DFT results

formula; case; method; remark; activation energy Ea (reference: reactants adsorbed separately) [eV]
step in which adsorbed Ti(NH2)Br2 and adsorbed H react to give adsorbed Ti(NH2)Br and adsorbed HBr on N/Ti-terminated TiN(100); -; r2SCAN+rVV10//rev-vdW-DF2; "the same calculation in rev-vdW-DF2 missed its lab check; the saddle is only one stage's, and another may be higher; freeing the products takes more than this barrier; DFT didn't follow the whole path; a reactant or product has no intact minimum"; 2.30
reaction MoCp2Cl* + Al(CH3)3Cl* → Mo(CH3)Cp2Cl* + Al(CH3)2Cl* on Mo(110); -; optB88-vdW//rev-vdW-DF2; "the same calculation in rev-vdW-DF2 missed its lab check; a pose with a barely broken bond is lower; close to its periodic image, so may depend on the cell's size; the barrier may be far too high, as the path may not begin at the reactant's lowest pose; only an estimate, as no saddle converged"; 2.13
reaction MoCl4* + SiCl3* → MoCl3* + SiCl4* on Si-terminated hexagonal MoSi2(10-11); -; rev-vdW-DF2; "this method missed its lab check; the surface itself rearranges; only an estimate, as no saddle converged; further bonds break past the saddle"; 0.30
the reaction ZrI4* + Si* → ZrI3* + SiI* on Si-terminated ZrSi2(021) (axes c < a < b); -; rev-vdW-DF2; this method missed its lab check; 0.36
the reaction CH3C(C)CH* + O* → CH2C(C)CH* + OH* on Ru(10-15); -; optB88-vdW//rev-vdW-DF2; the same calculation in rev-vdW-DF2 missed its lab check; 1.49
the reaction CH3CH(CH2)NC(CH3)NCH(CH3)CH3* + O* → CH3CH(CH)NC(CH3)NCH(CH3)CH3* + OH* on Co(0001); -; rev-vdW-DF2; this method missed its lab check; 1.18
the reaction CCHCH2CCCH2CH2CHO* + O* → CCHCH2CCCH2CH2CO* + OH* on Ir(211); -; r2SCAN+rVV10//rev-vdW-DF2; the same calculation in rev-vdW-DF2 missed its lab check; 1.88
reaction Rh(C2H4)2(acac)* + O* → Rh(CH3C(O)CHC(CH2)O)(C2H4)2* + OH* on Rh(111); acac: acetylacetonate; r2SCAN+rVV10//rev-vdW-DF2; "the same calculation in rev-vdW-DF2 missed its lab check; the slab's lower magnetic state isn't used"; 1.10
the reaction HI* + O* → OH* + I* on Si-terminated IrSi(011) (axes b < a < c); -; optB88-vdW//rev-vdW-DF2; the same calculation in rev-vdW-DF2 missed its lab check; 0.14
SiF(ads) + H(ads) → HF(ads) + Si(ads) on Si-terminated NiSi2(111); -; rev-vdW-DF2; this method missed its lab check; 1.75
elementary step Si3H8(ads) + I(ads) → SiH3SiH2SiH2(ads) + HI(ads) on the Si-terminated (110) surface of Mo3Si; -; rev-vdW-DF2; this method missed its lab check; 1.16
reaction WOCl4* + SiCl3* → WOCl3* + SiCl4* on the Si-terminated tetragonal WSi2(112) surface; -; rev-vdW-DF2; "this method missed its lab check; a lower path, on which other bonds change too, may exist; the barrier may be far too high, as the path may not begin at the reactant's lowest pose; further bonds break past the saddle"; 2.48
elementary step TiHF3(ads) + H(ads) → TiF3(ads) + H2(ads) on the Al-terminated (110) surface of Al3Ti; -; rev-vdW-DF2; "this method missed its lab check; the saddle is only one stage's, and another may be higher; DFT didn't follow the whole path"; 0.87
elementary step SiH4(ads) + Br(ads) → SiH3(ads) + HBr(ads) on the Si-terminated (10-12) surface of NbSi2; -; RPBE//rev-vdW-DF2; "the surface itself rearranges; a lower path, on which other bonds change too, may exist; only an estimate, as no saddle converged"; 1.72
CH3N(CH2)CH3* + O* -> CH3N(CH)CH3* + OH* on W (110); -; optB88-vdW//rev-vdW-DF2; the same calculation in rev-vdW-DF2 missed its lab check; 1.44
CuI* + Si* → Cu* + SiI* on Cu(111); -; RPBE//rev-vdW-DF2; "only an estimate, as no saddle converged; the top lies below the separated reactants or products"; -0.14
elementary step Al(CH3CH(CH2)CH3)2* + TaCl5* → Al(CH3CH(CH2)CH3)2Cl* + TaCl4* over Al3Ta(110) with Al termination; -; r2SCAN+rVV10//rev-vdW-DF2; "the same calculation in rev-vdW-DF2 missed its lab check; a lower minimum lies just before the saddle"; 0.29
the reaction Al(CH3)2* + TiBr4* → Al(CH3)2Br* + TiBr3* on Al-terminated γ-TiAl(110); -; RPBE//rev-vdW-DF2; "may include the slab's own magnetism; a lower minimum lies just before the saddle"; 0.12
reaction H2* + Cl* → HCl* + H* on Si-terminated C54-TiSi2(111); -; RPBE//rev-vdW-DF2; DFT didn't follow the whole path; 0.95
Langmuir–Hinshelwood step H2* + Cl* → HCl* + H* on Co/Si-terminated CoSi2(110); -; r2SCAN+rVV10//rev-vdW-DF2; the same calculation in rev-vdW-DF2 missed its lab check; 1.33